DFT results

r²SCAN predicts that NaGaOSe [#26] has an average Bader volume per Na atom of 9.7 Å³, an average Bader volume per Ga atom of 11.6 Å³, an average Bader volume per O atom of 18.1 Å³ and an average Bader volume per Se atom of 40.0 Å³.